First-principles data

formula & symmetry & system & method & remark & formation energy [eV] & expt. \\
\hline
Ge$_3$N$_4$ & I$\bar{4}$3d, #220 & $\mathrm{N_{i}}^{0}$ defect, 28-atom cell, Ge-rich & rSCAN & doubtful: it includes the strain energy of another functional's geometry & 4.65 & - \\
Ba$_3$CaRu$_2$O$_9$ & P6$_3$/mmc, #194 & $\mathrm{v_{Ru}}^{0}$ defect, 30-atom cell, from the pure elements & DFT-r2SCAN & - & 8.68 & - \\
SrFe2As2 & I4/mmm & neutral As-on-Fe antisite, 25-atom cell, from the pure elements & DFT-PBEsol & - & 2.52 & - \\
Ta$_5$NbN$_3$ & Cm, #8 & $\mathrm{Ta_{i}}^{0}$ defect, 27-atom cell, from the pure elements & MACE-MPA-0 (machine-learned potential) & - & 7.34 & - \\
AlGa$_2$As$_3$ & I$\bar{4}$m2, #119 & $\mathrm{v_{Ga}}^{0}$ defect, 54-atom cell, from the pure elements & DFT-r2SCAN & doubtful: it includes the strain energy of another functional's geometry & 3.95 & - \\
CdI2-type MgBr2 & P-3m1 & neutral Li interstitial, under -0.5% of biaxial strain in the (0001) plane, 27-atom cell, Br-rich & PBE+D3(BJ) & - & 1.31 & - \\
cubic SrTiO$_3$ & - & $\mathrm{v_{Sr}}^{0}$ defect, 40-atom cell, from the pure elements & DFT-PBEsol & - & 8.75 & - \\
PtSeTe & P3m1, #156 & $\mathrm{Se_{Pt}}^{0}$ defect, 27-atom cell, from the pure elements & MACE-MPA-0 (machine-learned potential) & - & 1.40 & - \\
Cs$_5$Cl$_3$Br$_2$ & Cmmm, #65 & $\mathrm{v_{Cs}}^{0}$ defect (site 2 of 3), 30-atom cell, from the pure elements & MACE-MPA-0 (machine-learned potential) & - & 3.24 & - \\
BaCu$_3$O$_4$ & Cmmm, #65 & $\mathrm{v_{Cu}}^{0}$ defect (site 2 of 2), 32-atom cell, from the pure elements & PET-OMAD-S (machine-learned potential) & - & 1.08 & - \\
Ga$_4$AlAs$_2$Sb$_3$ & R3m, #160 & $\mathrm{v_{Ga}}^{0}$ defect (site 1 of 4), 30-atom cell, from the pure elements & DFT-PBEsol & - & 2.68 & - \\
SnSi13 & Cm & neutral Si vacancy (site 12 of 13), 42-atom cell, Sn-rich & DFT-PBEsol & - & 3.26 & - \\
InAlPSb & P3m1, #156 & $\mathrm{Al_{P}}^{0}$ defect, 36-atom cell, from the pure elements & DFT-PBEsol & - & 2.58 & - \\
zircon-type HfSiO$_4$ & - & $\mathrm{v_{Si}}^{0}$ defect, 36-atom cell, from the pure elements & DFT-r2SCAN & - & 15.96 & - \\
HfTi$_3$N$_4$ & R$\bar{3}$m, #166 & $\mathrm{v_{N}}^{0}$ defect (next to 6 Ti), 32-atom cell, from the pure elements & PET-OMAD-S (machine-learned potential) & - & 2.72 & - \\
InGaAlN$_3$ & Imm2, #44 & $\mathrm{v_{In}}^{0}$ defect, 30-atom cell, from the pure elements & DFT-r2SCAN & doubtful: it includes the strain energy of another functional's geometry & 5.60 & - \\
Si$_3$GeO$_8$ & C2, #5 & $\mathrm{Ge_{Si}}^{0}$ defect (site 1 of 2), 24-atom cell, from the pure elements & RPBE & doubtful: it includes the strain energy of another functional's geometry & 3.33 & - \\
Cs$_2$NaCl$_3$ & P$\bar{3}$m1, #164 & $\mathrm{v_{Na}}^{0}$ defect, 24-atom cell, from the pure elements & DFT-PBE & doubtful: it includes the strain energy of another functional's geometry & 4.87 & - \\
Cd$_2$SSe & Cm, #8 & $\mathrm{S_{i}}^{0}$ defect, 36-atom cell, from the pure elements & DFT-r2SCAN & - & 1.21 & - \\
HfZrCN & R3m & neutral Hf vacancy, 28-atom cell, from the pure elements & DFT-r2SCAN & doubtful: it includes the strain energy of another functional's geometry & 5.42 & - \\
VMoN$_2$ & P$\bar{3}$m1, #164 & $\mathrm{H_{i}}^{0}$ defect, 36-atom cell, from the pure elements & revPBE & doubtful: it includes the strain energy of another functional's geometry & 2.26 & - \\
Al$_2$O$_3$ & R3m, #160 & $\mathrm{v_{Al}}^{0}$ defect (6-fold site), 35-atom cell, Al-rich & AM05 & doubtful: it includes the strain energy of another functional's geometry & 11.33 & - \\
BiSbSe$_2$ & P3m1, #156 & $\mathrm{Se_{Bi}}^{0}$ defect (site 2 of 3), 36-atom cell, from the pure elements & PBE+D3(BJ) & - & 1.84 & - \\
fcc Co & - & $\mathrm{v_{Co}}^{0}$ defect, 27-atom cell, from the pure elements & revPBE & doubtful: it includes the strain energy of another functional's geometry & 1.79 & Co (fcc, Fm-3m): vacancy formation energy 1.25 eV (polycrystal, 833 to 1333 K, inferred from quenched-in internal friction, attribution to single vacancies uncertain, quenching) \\
WMo$_3$S$_4$Se$_4$ & Cm, #8 & $\mathrm{v_{Se}}^{0}$ defect (site 4 of 4), 24-atom cell, from the pure elements & PET-MAD-S 1.6+D3(BJ) (machine-learned potential) & - & 2.92 & - \\
SnGeO$_2$ & P4/nmm, #129 & $\mathrm{H_{i}}^{0}$ defect, under -0.75% of biaxial strain in the (001) plane, 32-atom cell, from the pure elements & r²SCAN+rVV10 & doubtful: it includes the strain energy of another functional's geometry & 1.24 & - \\
CsCd4As3 & R-3m & neutral As vacancy (4-fold site), 32-atom cell, from the pure elements & DFT-r2SCAN & - & 1.69 & - \\
Ge3Si2C3 & P3m1 & neutral Ge-on-Si antisite (site 1 of 2), 32-atom cell, from the pure elements & PBE+D3(BJ) & doubtful: it includes the strain energy of another functional's geometry & 0.76 & - \\
Li$_3$Sb & Pm$\bar{3}$m, #221 & $\mathrm{v_{Li}}^{0}$ defect (site 1 of 2), 32-atom cell, Li-rich & DFT-r2SCAN & - & 1.17 & - \\
CdSb$_2$TiS$_6$ & R3, #146 & $\mathrm{v_{Sb}}^{0}$ defect (site 1 of 2), 30-atom cell, from the pure elements & DFT (LDA) & doubtful: it includes the strain energy of another functional's geometry & 2.80 & - \\
CaMgSi & Pnma, #62 & $\mathrm{Mg_{Si}}^{0}$ defect, 24-atom cell, from the pure elements & MACE-MPA-0 (machine-learned potential) & - & 1.97 & - \\
Al$_3$PAs$_2$ & Cc, #9 & $\mathrm{v_{P}}^{0}$ defect, 36-atom cell, from the pure elements & DFT-PBEsol & - & 4.06 & - \\